* ZnHf3N in Cmcm, orthorhombic: the Boltzmann equation for a metal (on r2SCAN's electron-phonon coupling, with PBEsol's spin-orbit correction) electron MFP at 300 K (r²SCAN, incl. SOC correction if any) 3.4 nm, phonon-limited electrical resistivity at 300 K (r2SCAN, including any spin-orbit correction) 44.28 μΩ·cm, 300 K resistivity of 8-nm-wide square nanowires from r2SCAN, corrected for spin-orbit interaction where applicable 29.5 μΩ·cm, τ_Drude (300 K, r2SCAN, SOC-corrected where applicable) 7.5 fs, ratio of the largest to the smallest principal resistivity 3.56, phonon contribution to the resistivity at T = 300 K along the best-conducting axis 24.07 μΩ·cm
* β-Al2TiO5 in Cmcm, temperature: 300: hybrid DFT (HSE06) κL along the highest-κL direction (BTE, HSE06, 300 K) 12.59 W/m-K, isotopically pure mean κL at 300 K (HSE06, BTE) 11.46 W/m-K, proportion of heat-carrying phonon scattering due to 4-phonon interactions at 300 K (Peierls-Boltzmann equation, HSE06 hybrid functional) 10.0 %, MFP below which phonons contribute 50% of κ_lat at 300 K (HSE06, BTE) 99.4 nm, phononic thermal conductivity κph parallel to the crystallographic b axis at 300 K from the BTE at the HSE06 level 12.59 W/m-K, lattice thermal cond. κ_latt ∥ c (T = 300 K, HSE06, Boltzmann eq.) 11.34 W/m-K; vs observed: thermal conductivity = 2 W/(m K) (tialite, ceramic, sintered at 1500 C, density only 2.9-3.0 g/cm3)
* TiRb2TeO6 in R3, rhombohedral: r2SCAN+rVV10 total magnetic moment per atom 0.00 μB/atom
* Ti7Sn3H2 in Cmmm: DFT (r2SCAN) ΔEf -0.43 eV atom⁻¹
* PdGeF6 in R-3: DFT (r2SCAN) rigidity modulus 27 GPa, E-modulus 65 GPa
* MgAg2GeSe4 in I-4, tetragonal: r2SCANh (remark: without LO-TO splitting) maximum zone-center phonon frequency (no LO-TO splitting) 282 cm^-1
* Sc5Ge3 in P63/mcm, hexagonal: DFT (r2SCAN) second-highest principal plasma energy divided by the highest 0.98, solar absorptance αs (flat surface) 51 %, light transmittance τv of a layer of thickness 10 nm under daylight illumination 24 %, LSPR quality factor −ε′/ε″ (λ = 633 nm) 0.00, R at 633 nm 51 %, reflectivity difference ΔR between polarisations at λ = 633 nm 1 points
* ScSbS3 in P21/m, monoclinic: r2SCAN+rVV10 ρ 3.76 g/cm3, decomposition energy (negative if stable) 48 meV atom⁻¹, cohesive energy Ec 4.47 eV atom⁻¹
* RbNbO8P2 in P21/c, monoclinic: DFT (r2SCAN) total magnetic moment per atom 0.00 μB/atom
* RbPO3 in Pnma: r2SCAN+rVV10 ρ 3.20 g/cm3, decomposition energy (negative if stable) 19 meV atom⁻¹, cohesive energy Ec 5.04 eV atom⁻¹
* NaY(SeO3)2 in Pna21: DFT (r2SCAN) rigidity modulus 23 GPa, E-modulus 59 GPa
* FePd6 in R-3m: DFT (r2SCAN) ρ 11.11 g/cm3, decomposition energy (negative if stable) 92 meV atom⁻¹, cohesive energy Ec 4.20 eV atom⁻¹, electronic DOS g(EF) 0.71 per eV per atom